- hydroxylated monoclinic HfO2(-111), with 2.3 terminal OH and 2.3 bridging OH per nm², reaction C4H9S* + H* → BuSH at a full inhibitor layer of butanethiol (bound by BuSH + OH* → C4H9S* + H2O; 3.8 per nm²), 1.31 nm² cell: transition-state theory on r2SCAN+rVV10 (remark: this method missed its lab check on layers' densities and losses; the saddle may be that of another motion) Arrhenius activation energy of the forward reaction (250 °C) 0.84 eV, log10 of the prefactor of the forward reaction in s⁻¹ (250 °C) 13.2, log10 of the rate constant of the forward reaction in s⁻¹ (250 °C) 5.1, log10 of the reverse rate constant in s⁻¹ (250 °C) 10.7